Computed values

When a scandium substitutional on hafnium in HfGe₂ (hafnium digermanide) (P3₂12) (1/9 substitution) is calculated with PBEsol, the substitution energy is 0.10 eV. We ran MS-B86bl on an ultrathin sheet of Ta₄WSe₁₀ (Cm) (1 ML) (remark: doubtful: it includes the strain energy of another functional's geometry) and found that its energy of formation is -0.71 eV per atom. When the (101) surface of Pt4AgZn5 (P4/mmm) (8.4 Å film) is calculated with LDA, the density of states within about 0.2 eV of the Fermi level is 0.316 states/eV per atom. We ran r²SCAN on WPdAu3 (Cm) and found that its reflectance at 589 nm is 54.75 %, its refractive index at 589 nm is 4.113, its extinction coefficient at 589 nm is 3.196, its refractive index at 193 nm is 1.409 and its extinction coefficient at 193 nm is 2.017. When a germanium substitutional on tin in In₃Sn (P4/mmm) (1/8 substitution) is calculated with PET-OMat-S (machine-learned potential) (remark: doubtful: it relaxed to a cell whose proportions differ from the given one's by over 8%), the substitution energy is 0.46 eV. When a sulfur substitutional on phosphorus in CdGePAs (Cc) (1/8 substitution) is calculated with AM05 (remark: doubtful: it includes the strain energy of another functional's geometry), the substitution energy is 0.18 eV. When a neutral gallium antisite on the iridium site (10-fold site) in Y₄Ir₄Ga (C2/m) (27-atom simulation cell) is calculated with TM, the density of states within about 0.4 eV of the Fermi level is 0.628 states/eV per atom. When Sc₂CuGa₂ (P4/mbm) is calculated with BEEF-vdW, the density of states within about 0.4 eV of the Fermi level is 0.667 states/eV per atom. We ran HSE06 on an oxygen substitutional on nitrogen (site 3 of 6) in ScAl₂B₃N₆ (Cm) (with 8.33% oxygen) and found that its calculated widest gap near the Fermi level is 1.618 eV, its calculated gap between filled and empty levels is 1.216 eV, its net spin moment of the cell is 1 μB and its largest spin moment on one atom is 0.234 μB. We ran r2SCAN+D3(BJ) on In₃GaSb₄Se₄Te₈ (Pm) and found that its volume is 30.1 Å³ per atom. We ran rMS-RPBEl on a neutral Se vacancy (site 3 of 3) in PtNb2Se6 (C2/m) (27-atom cell) and found that its density of states within about 0.4 eV of the Fermi level is 0.306 states/eV per atom. When a nitrogen substitutional on oxygen (site 5 of 6) in Cd₃InGaO₆ (R3m) (with 16.7% nitrogen) is calculated with MN15-L (remark: doubtful: differences from other cells or methods may come from unequal k-meshes, smearings or other settings), the largest spin moment on one atom is 0.772 μB. When SnPbGeBr₆ (P312) is calculated with rev-vdW-DF2, the shear modulus (Hill average) is 7.45 GPa, the Young's modulus (Hill average) is 19.40 GPa, the energy of mixing from Pb2GeBr6 and Sn2GeBr6 in the P-31m structure is 0.161 meV/atom, the Poisson's ratio (Hill average) is 0.301 and the hole mass (harmonic mean over directions) is 0.881 m_e. When a (0 0 1)-oriented rock-salt neptunium monoselenide surface (11.4 Å thin film) is calculated with PBEsol, the mean distance to the nearest neighbour is 2.803 Å, the distance between the film's outermost nuclei is 8.998 Å and the shortest distance between two atoms is 2.757 Å. When Mg5Rh6Sn (Cmmm) is calculated with PBEsol, the lowest optical phonon at the zone centre (negative if imaginary) is 83.38 cm⁻¹. We ran PET-OMat-S (machine-learned potential) on a niobium substitutional on ruthenium in C54 RuAl₂ (1/8 substitution) and found that its substitution energy is 2.02 eV. We ran r²SCAN on LaScMn₆Rh₆P₈ (P-6m2) and found that its density of states within about 0.4 eV of the Fermi level is 0.520 states/eV per atom, its spin polarisation near the Fermi level is -16.15 % and its largest spin moment on one atom is 2.600 μB. When Mg3CdS4 (P-43m) is calculated with PBEsol0, the volume is 22.8 Å³ per atom. When a (1 0 0)-oriented inverse perovskite Sr₃GeO surface (Pnma) (7.1 Å thin film) is calculated with PBEsol, the electron affinity is 1.96 eV. We ran HSE06 on TiCu₄Al (Cmmm) and found that its calculated band gap is 0.00 eV. When a neutral lithium self-interstitial in Cs₂LiBi (Cmcm) (32-atom simulation cell) is calculated with LDA, the calculated widest gap near the Fermi level is 0.309 eV and the calculated gap between filled and empty levels is 0.000 eV. When a gallium substitutional on cadmium (site 1 of 5) in Cd₅Zn₃S₃Se₅ (P3m1) (with 5% gallium) is calculated with HSE06, the calculated widest gap near the Fermi level is 1.159 eV and the calculated gap between filled and empty levels is 0.000 eV. We ran LDA on a lead substitutional on magnesium in MgGa (Cmcm) (1/12 substitution) (remark: doubtful: it includes the strain energy of another functional's geometry) and found that its substitution energy is 0.90 eV. We ran PBEsol on TaMo₇ (R-3m) and found that its density of states within about 0.4 eV of the Fermi level is 0.534 states/eV per atom.